Simulation summary

Formula & Case & Theory & Remark & ΔBE(Zr 3d5/2) vs. the substrate peak [eV] & Zr 3d5/2 initial-state shift vs. the substrate line [eV] & Zr 3d5/2 core-level shift from the substrate line (final-state part only) [eV] \\
\hline
(-111)-oriented monoclinic ZrO₂ after surface hydroxylation (4.5 × 10¹⁴ OH/cm² in bridging sites) & surface Zr atom (bonded to 6 O, and to N of the adsorbate; 1.8 Å below the adsorbate-free surface's top heavy atom; one of 2 alike) beside reacted benzotriazole (split into C6H4N3 (on Zr) and H (on O)), coverage 0.75 per nm² & r2SCAN ΔSCF on r2SCAN+rVV10 geometries & its lab check passed, but had no case like this; other products may be lower; less sure for a transition metal in a compound & 0.01 & 0.00 & 0.01 \\